At the rMS-RPBEl level, a neutral antimony vacancy (V_Sb) in Ag6InSb (space group #123) (32-atom supercell) shows an average DOS within approximately ±0.4 eV of the Fermi level of 0.273 states/eV per atom. According to r2SCAN meta-GGA, Li4CaBi2 (space group #12) has a median ħω of optical transitions of 3.529 eV.